crystal & space group & case & theory & atomic volume [Å^3/atom] \\
\hline
As$_{2}$Ga$_{2}$In$_{5}$P$_{5}$ & R3m, rhombohedral & biaxially strained by +0.75% in the (0001) plane & DFT-PBEsol & 24.9 \\
AgLaO & P4/nmm, tetragonal & - & vdW-DF & 22.7 \\
CHf$_{3}$N$_{3}$Ti & P4mm, tetragonal & - & DFT (r2SCAN) & 11.4 \\
beta-H$_{3}$RbSi & - & - & rSCAN & 18.1 \\
Ge$_{2}$S$_{5}$SbSc & Cm, monoclinic & - & DFT-PBEsol & 21.6 \\
MoPt$_{3}$Zn$_{2}$ & P4/mmm, tetragonal & - & DFT (r2SCAN) & 14.5 \\
Al$_{2}$HfMgO$_{6}$ & R3, rhombohedral & - & DFT (r2SCAN) & 9.7 \\
Be2SnSiAs4 & I-4 & +0.8% biaxial strain in the (110) plane & hybrid DFT (HSE06) & 20.7 \\